First-principles data

* 2H-WSe2 (space group P63/mmc), N on Se's site next to a vacancy of Se, 2H polytype, at the measured lattice, charge 0, C1 but nearly C3v symmetry, local vibrational mode: the 2nd highest of 3: DFT (r2SCAN) kinetic energy distribution (KED) fraction for the N atom in the defect 0.96, angle of the mode eigenvector to the crystallographic c axis at the defect's nitrogen atom 88 °
* 4H-silicon carbide, scandium–boron complex (Sc_Si–B_Si), 4H polytype, charge -1, Cs symmetry, local vibrational mode: the 2nd highest of 4, mostly of atoms other than the defect's B, in a phonon gap: DFT (r2SCAN) fractional contribution to the mode kinetic energy from a Sc atom in the neighbourhood of the defect 0.04, fraction of the mode's kinetic energy on a C atom 1.74 Å from the defect's B atom (smaller fraction of 2 such atoms) 0.04
* wurtzite gallium nitride, boron–arsenic complex (B_Ga–As_N), charge +1, Cs symmetry, local vibrational mode: the 6th highest of 7, in a phonon gap: DFT (r2SCAN) fractional contribution to the kinetic energy of the mode from one nitrogen atom located 1.57 Å from the defect boron 0.24, fractional contribution to the mode's kinetic energy from the larger contributor of 2 nitrogen atoms 1.58 Å from the defect's boron 0.24, kinetic energy distribution (KED) fraction for the B atom in the defect 0.23, kinetic energy distribution (KED) fraction for the more weakly contributing of 2 N atoms located 1.58 Å from the defect B 0.04, angle of the mode eigenvector to the crystallographic c axis at the defect's boron atom 85 °
* diamond-cubic Ge (space group Fd-3m), As on Ge's site next to B on Ge's site, at the measured lattice, charge 0, C3v symmetry, local vibrational mode: the highest of 2, 2-fold degenerate: DFT (r2SCAN) kinetic energy distribution (KED) fraction for the B atom in the defect 0.93, mode KE fraction on one Ge at 2.16 Å from defect B (max. of 3 values) 0.02, 2nd highest kinetic energy distribution (KED) fraction among the 3 germanium atoms 2.16 Å from the defect's boron 0.02, fraction of the mode's kinetic energy on a Ge atom 2.16 Å from the defect's B atom (3rd largest fraction among 3 such atoms) 0.02
* zinc-blende gallium phosphide, hydrogen–sulfur complex (H_i–S_P), charge 0, C3v symmetry, local vibrational mode: the highest of 3 found about its light atoms, mainly a stretch of Ga-H: DFT (r2SCAN) kinetic energy distribution (KED) fraction for the H atom in the defect 0.99, angular deviation from ⟨111⟩ of the motion of the hydrogen atom in the defect 0 °